crystal, system, functional, remark, result
amorphous HfO2 with 6.7 OH per 100 Å² of surface, "reaction SiH3Me → SiH2Me* + H* (SiH3Me = methylsilane), 1.19 nm² surface unit cell", rev-vdW-DF2//r2SCAN+rVV10, not checked against measurements; one patch of a glass that a learned potential made; the product is barely a minimum, reaction energy (from the separated reactants to the adsorbed products) 0.45 eV
bare Cu(111) versus amorphous SiO2 with 4.1 OH per nm², "initial uptake of Hf(NO3)4 after the inhibitor butanethiol (100 Pa; a full layer wherever it stays), precursor at 10 Pa", transition-state theory on optB88-vdW//r2SCAN+rVV10 (no better than guessing on published processes), "r2SCAN+rVV10 missed its lab check on sticking probabilities; first steps on ideal surfaces, not a film's selectivity; one patch of a glass that a learned potential made; the slab has a lower form; this approach missed its lab check on selectivity; uptake on Cu(111) may be too high", log10 of the uptake rate on Cu(111) over that on SiO2 (250 °C) -17.1
an antiparallel bilayer of SnSe2 on HfSe2 in AbC AcB stacking, "sites lettered from the bottom, anions in capitals, strained to a common lattice", rev-vdW-DF2, not checked against measurements, electrostatic potential step (vacuum above minus below) 28.9 mV; interlayer shear mode of rigid layers 14.2 cm-1; interlayer breathing mode of rigid layers 27.5 cm-1
reaction Al(acac)(CH3)* → Al(acac)* + CH3* on Ru(0001), acac: acetylacetonate, harmonic transition-state theory on rev-vdW-DF2, this method missed its lab check on barriers, "log10 of the forward rate constant in s⁻¹ (200 °C) 3.6; log10 of the forward rate constant in s⁻¹ (300 °C) 5.2; log10 of the forward rate constant in s⁻¹ (400 °C) 6.3; log10 of the backward rate constant in s⁻¹ (300 °C, per site at unit coverages) 7.3"